Ru (P63/mmc), interstitial C at the coherent twin boundary on (10-11) by r2SCAN meta-GGA (remark: not checked against measurements) -> E_seg at the most favorable fault site, negative for attraction to the fault -0.414 eV
silicon carbide (F-43m, #216), interstitial hydrogen at an extrinsic stacking fault (ESF) on the (111) plane, q = +1 by HSE06 on r2SCAN geometries (remark: not checked against measurements) -> ΔE_seg (most stable site in or adjacent to the polar fault vs. the side where the guest is lower in energy, < 0 if bound) 0.040 eV
copper (Fm-3m, #225), Mn substituting for Cu at the (111) coherent twin boundary by r2SCAN meta-GGA (remark: not checked against measurements) -> segregation energy at the site closest to the fault plane (negative = bound) -0.001 eV, segregation energy at the lowest-energy site near the fault (negative = bound) -0.008 eV